The band of the antisymmetric Si-N stretch of NH bonded to two Si (one mode per cell) at the reacting site after the step N-H* + SiPh(OMe)3 → N-SiPh(OMe)2* + MeOH on (0001) surface of β-Si3N4 bearing 6.0 NH2 and 6.0 NH per square nanometer (in-plane cell area of 1.5 nm²) was studied in r2SCAN+rVV10 (remark: not checked against measurements; the product may have lower forms), where its IIR per cell (E ⊥ surface) equals 110 km/mol.
The band of the umbrella of CH3 bonded to O (one mode per cell) at the reacting site after the step O-H* + Hf(MeCp)2Me(OMe) → O-Hf(MeCp)Me(OMe)* + MeCpH on hydroxylated (101) face of α-cristobalite SiO2 with 4.9 OH nm⁻² present as single silanols (in-plane cell area of 1.6 nm²) was studied in rev-vdW-DF2 (remark: not checked against measurements; the product may have lower forms), where its IIR per cell (E ⊥ surface) equals 0.5 km/mol.
Within PBEsol, the band of the bend of SiH bonded to three Si (8 modes per cell) beside the reacting site before the step SiCl4(g) → SiCl3* + Cl* (at two bonded surface atoms (bare Si and bare Si)) on (110)-oriented silicon with hydrogen surface termination outside the reaction site (in-plane cell area of 1.3 nm²) (remark: not checked against measurements) is found to have an IIR per cell (E ⊥ surface) of 3.3 km/mol.